Calculated properties

MoO2Cl* dissociation to MoOCl* + O* at the (110) surface of molybdenum; rev-vdW-DF2; d_TS(Mo-O), breaking bond 3.00 Å; imaginary frequency of the transition state (magnitude, rigid slab) 184 cm-1; net Bader charge of the adsorbate at the transition state -2.16 e; zero-point energy correction to the forward activation energy -0.01 eV
wurtzite aluminium nitride, point defect B(N); r2SCAN meta-GGA (remark: this charge state isn't settled); minimum B–N interatomic distance in charge state +4 1.48 Å; B displacement from the ideal lattice site, charge state +4 1.89 Å; minimum B–N interatomic distance in charge state +3 1.56 Å; B displacement from the ideal lattice site, charge state +3 1.88 Å
4H-carborundum [P63mc], point defect Mo(Si), substitutional site 2a, coordination number 4 with C ligands, mean bond length at the site 1.88 Å; DD-RSH-CAM; minimum Mo–C interatomic distance in charge state -1 2.04 Å; Mo displacement from the ideal lattice site, charge state -1 0.08 Å
wurtzite gallium(III) nitride, Li(Ga)–H(i) complex, total spin moment of 1 μB in the 0 charge state and 0 μB in the -1 charge state; r2SCAN meta-GGA (remark: this method missed its lab check); transition level ε(0/−) measured from the VBM 0.21 eV; transition level ε(0/−) measured down from the CBM 2.15 eV
Si(001)-(2×1) surface terminated with chlorine except at the reaction site, band of the bend of SiH bonded to three Si (2 modes per cell) at the reacting site after the step H2Se(g) → SeH* + H* (at the two atoms of one dimer (bare Si and bare Si)), cell area 2.4 nm²; rev-vdW-DF2 (remark: not checked against measurements; the product may have lower forms); I_IR per cell (E ⊥ surface) 0.0 km/mol
non-crystalline SiO2 on the (010) plane of beta-phase Ga2O3, Ga atom (bonded to 6 O at 1.83 to 2.13 Å; 0.7 Å into the β-Ga2O3 from the interface) in a stack; PBEsol ΔSCF on HSE06 geometries (remark: atoms' shifts narrowly missed their lab check; one small model of the interface); E_B(Ga 2p) − mean E_B(Ga 2p, β-Ga2O3 interior) -0.60 eV; initial-state part of the Ga 2p shift (relative to the mean line inside the β-Ga2O3) -0.94 eV; final-state (screening) part of the Ga 2p shift (relative to the mean line inside the β-Ga2O3) 0.34 eV
OSG (SiCOH) with two methyl groups per three Si atoms (modeled as Si27C18O45H54), one CH4 molecule, closest guest–host pair H···H at 2.01 Å, in one cell's bottleneck centred 1.4 Å from the nearest atom of the glass without the guest; rev-vdW-DF2 on r²SCAN+rVV10 geometries (remark: not checked against measurements; the glass is a bond-switching model; what the saddle joins is unconfirmed; the barrier is only a lower bound for its path; one of the path's saddles is unconfirmed, so the barrier may be too low; a lower path may be missing); bottleneck energy of the easiest permeation path through the glass, relative to the permeant in vacuum 0.53 eV; migration energy E_m (deepest site to the peak of the lowest-barrier path across the glass) 0.77 eV
oxygen vacancy near the a-HfO2/a-InGaZn4O7 interface, 0.9 Å into the amorphous InGaZn4O7 from interface 2, total charge +1, reaction: H in the O vacancy → the vacancy + H on a nearby anion; HSE06 + transition-state theory with a kT/h prefactor (remark: one path at one site in one model; not checked against measurements); lg(k_f/s⁻¹), ZPE-corrected, at 125 °C -0.9; lg(k_f/s⁻¹), ZPE-corrected, at 400 °C 5.0; log10 k_−1 (k_−1 in s⁻¹, reverse step, ZPE-corrected) at 125 °C -1.7; log10 k_−1 (k_−1 in s⁻¹, reverse step, ZPE-corrected) at 400 °C 4.5
reaction TaOCl2(g) + e⁻ → TaOCl⁺(g) + Cl⁻(g) + e⁻; PBE0-D3(BJ)//ωB97X-D3(BJ) (remark: not checked against measurements); E_th (thermochemical, 0 K) 9.63 eV
gaseous Si(nBu)F2, name: butyldifluorosilicon; ωB97X-D3(BJ); Hirshfeld charge on Si 0.41 e; Hirshfeld charge on the butyl ligand 0.00 e; per-atom F Hirshfeld charge -0.20 e; spin population (Hirshfeld) of the silicon atom 0.72; Hirshfeld spin population on the butyl ligand 0.16; Hirshfeld N_α − N_β for each F atom 0.06
InGaZnO4 (amorphous, low density, 5.53 g/cm³), Ga atom (bonded to 4 O; 3.26 Å from the defect) at interstitial H (charge -1; as a hydroxyl; nearest metals Zn at 2.4 Å, Zn at 2.5 Å, Zn at 2.7 Å, In at 3.2 Å and Ga at 3.3 Å); LAK on r²SCAN geometries (remark: such values missed their lab check; a learned potential made the glass; it may ionize in a larger cell; metals trap two of the electrons, and in HSE06 such forms are almost never as stable as charge +1; includes a lasting rearrangement of the glass); ⁷¹Ga quadrupole coupling C_Q (eQV_zz/h) -18.5 MHz
isolated neutral Si–As atom pair, ΔE = E_pair − ΣE_atom, lowest electronic state identified; scalar-relativistic Hartree-Fock (remark: not checked against measurements); interaction energy at a separation of 1.1 Å 52.13 eV; interaction energy at a separation of 1.2 Å 35.01 eV; interaction energy at a separation of 1.3 Å 23.01 eV; interaction energy at a separation of 1.4 Å 14.56 eV; interaction energy at a separation of 1.5 Å 8.710 eV; interaction energy at a separation of 1.6 Å 4.780 eV
gaseous TaCl3(OEt), name: trichloro(ethoxo)tantalum; ωB97X-D3(BJ); zero-point energy 2.028 eV
rutile TiO2 [P42/mnm], Cu on Ti's site; DD-RSH-CAM (remark: a further charge may be stable; this method missed its lab check); q_max (stable charge states) 0.00 e; minimum stable charge state -2 e
sapphire (aluminium oxide), C(O)–Ge(Al) complex, charge -1, C1 symmetry, local vibrational mode: the 2nd highest of 2; r2SCAN meta-GGA (remark: its lab check passed, but had no case like this); harmonic wavenumber ν̃ 955 cm-1; harmonic LVM frequency (defect carbon as ¹³C instead of ¹²C) 927 cm-1
amorphous InGaZnO_x (In/Ga/Zn molar ratio 1/3/6), Zn atom (neighbours O at 1.90, 1.94 and 2.08 Å; H at 1.72 Å; nearest metal In at 2.84 Å; 1.72 Å from the defect) at an O vacancy holding two H (charge 0; as two H on metals; the missing O was bonded to 1 In, 1 Ga and 1 Zn; nearest metals Ga at 2.2 Å, Zn at 2.2 Å, In at 2.3 Å, Zn at 3.3 Å and Zn at 3.5 Å); r2SCAN meta-GGA (remark: not checked against measurements; a learned potential made the glass; with the core hole its sign may differ); initial-state Zn 1s core-level binding energy shift relative to the Zn average in the defect-free film 0.48 eV; Zn 1s binding energy shift in the initial-state approximation, relative to the same atom without the defect 0.39 eV